{"compound": "SrLaAuSe2S", "space_group": "Cmcm", "method": "r2SCAN+rVV10", "incompressibility [GPa]": 55}
{"compound": "VRhPt", "space_group": "Cmcm", "method": "DFT-r2SCAN", "incompressibility [GPa]": 268}
{"compound": "C8H7NO4S", "space_group": "P-1", "method": "r2SCAN+rVV10", "incompressibility [GPa]": 15}
{"compound": "Sr3Ga4Si2", "space_group": "C2/m", "method": "DFT-r2SCAN", "incompressibility [GPa]": 55}
{"compound": "BaSnOS", "space_group": "Pbcm", "method": "r2SCAN+rVV10", "incompressibility [GPa]": 28}
{"compound": "CuMgCoO4", "space_group": "Imma", "method": "r2SCAN+U", "incompressibility [GPa]": 192}
{"compound": "C6H8BaO10S2", "space_group": "P-1", "method": "r2SCAN+rVV10", "incompressibility [GPa]": 36}
{"compound": "La6RuRhIn2", "space_group": "R-3", "method": "DFT-r2SCAN", "incompressibility [GPa]": 50}
{"compound": "Ta3Rh3Pd2", "space_group": "Pmmm", "method": "DFT-r2SCAN", "incompressibility [GPa]": 249}
{"compound": "CaMgRhIn3", "space_group": "Pmma", "method": "DFT-r2SCAN", "incompressibility [GPa]": 63}
{"compound": "Ba3Te2Se", "space_group": "Immm", "method": "r2SCAN+rVV10", "incompressibility [GPa]": 35}
{"compound": "CaPdAl5", "space_group": "P4/mmm", "method": "DFT-r2SCAN", "incompressibility [GPa]": 83}
{"compound": "Ca2(C2O4)Cl2·2H2O", "space_group": "C2/m", "method": "DFT-r2SCAN", "incompressibility [GPa]": 48}
{"compound": "Nb3Sb2S6", "space_group": "P63/mcm", "method": "DFT-r2SCAN", "incompressibility [GPa]": 72}
{"compound": "TiIrGe", "space_group": "P-6m2", "method": "DFT-r2SCAN", "incompressibility [GPa]": 206}
{"compound": "Ba2ZnS3", "space_group": "Pnma", "method": "r2SCAN+rVV10", "incompressibility [GPa]": 50}
{"compound": "K2LiVO4", "space_group": "C2/m", "method": "DFT-r2SCAN", "incompressibility [GPa]": 41}
{"compound": "Y4IrAl12", "space_group": "Im-3m", "method": "DFT-r2SCAN", "incompressibility [GPa]": 92}
{"compound": "La2Al3Si4", "space_group": "Cmce", "method": "DFT-r2SCAN", "incompressibility [GPa]": 79}
{"compound": "CaAgIn2", "space_group": "Cmcm", "method": "DFT-r2SCAN", "incompressibility [GPa]": 55}
{"compound": "Y3AlO6", "space_group": "Cmc21", "method": "DFT-r2SCAN", "incompressibility [GPa]": 152}
{"compound": "V4Mn5Zn", "space_group": "P4/mmm", "method": "DFT-r2SCAN", "incompressibility [GPa]": 97}
{"compound": "Ca4Al6O12S", "space_group": "I-43m", "method": "DFT-r2SCAN", "incompressibility [GPa]": 95}
{"compound": "Ca3La2Si4", "space_group": "P21/c", "method": "DFT-r2SCAN", "incompressibility [GPa]": 54}